Calculated properties

Crystal & Space group & Case & Theory & Remark & Result \\
\hline
Ni$_{9}$La$_{2}$Sr & R$\bar{3}$m & - & HISS & - & mean density of states in a window of roughly ±0.4 eV centred on E$_{F}$ 0.304 states/eV per atom; spin polarization around the Fermi energy 21.40 %; largest on-site spin moment 0.698 μ_B \\
In$_{6}$Zr$_{5}$Hf & Immm & - & DFT (r2SCAN) & - & mean density of states in a window of roughly ±0.4 eV centred on E$_{F}$ 0.599 states/eV per atom \\
Ga$_{3}$In$_{3}$N$_{5}$As & Cm & - & hybrid DFT (HSE06) & - & mean density of states in a window of roughly ±0.4 eV centred on E$_{F}$ 0.055 states/eV per atom \\
La2Zn4SnGe3 & P-4m2 & neutral Zn vacancy (site 3 of 3), 30-atom cell & HSE12s & - & mean density of states in a window of roughly ±0.4 eV centred on E$_{F}$ 0.226 states/eV per atom \\
alpha-Pd$_{3}$Nb & - & $\mathrm{Ag_{Pd}}$ defect (site 1 of 2), 1 in 27 & r2SCAN+D3(BJ)-ATM & - & mean density of states in a window of roughly ±0.4 eV centred on E$_{F}$ 0.479 states/eV per atom \\
PbPd$_{2}$La$_{2}$ & P4/mbm & - & DFT-PBEsol & - & mean density of states in a window of roughly ±0.4 eV centred on E$_{F}$ 0.604 states/eV per atom \\
InPdPtY & P6$_{3}$mc & - & DFT-PBEsol & - & mean density of states in a window of roughly ±0.4 eV centred on E$_{F}$ 0.533 states/eV per atom \\
V2Nb2C3Si & P3m1 & Ta substituting for V (site 3 of 4), 25% Ta & DFT-PBEsol & - & mean density of states in a window of roughly ±0.4 eV centred on E$_{F}$ 0.496 states/eV per atom \\
Ga$_{2}$In & Fd$\bar{3}$m & $\mathrm{Sn_{Ga}}$ defect, 1 in 16 & hybrid DFT (HSE06) & doubtful & mean density of states in a window of roughly ±0.4 eV centred on E$_{F}$ 0.402 states/eV per atom \\
AlCoNb & I4mm & vanadium substituting for niobium, 1 in 9 & DFT-PBEsol & - & mean density of states in a window of roughly ±0.4 eV centred on E$_{F}$ 0.869 states/eV per atom; spin polarization around the Fermi energy -1.06 %; total magnetic moment per cell 0.786 μ_B; largest on-site spin moment 0.103 μ_B \\
Rh$_{7}$Yb$_{4}$Sb$_{6}$ & Im$\bar{3}$m & $\mathrm{Pb_{Sb}}$ defect, 1 in 24 & BEEF-vdW & - & mean density of states in a window of roughly ±0.4 eV centred on E$_{F}$ 0.417 states/eV per atom \\
RhSrPF & P4/nmm & $\mathrm{Ir_{Rh}}$ defect, 1 in 8 & DFT (LDA) & - & mean density of states in a window of roughly ±0.4 eV centred on E$_{F}$ 0.457 states/eV per atom \\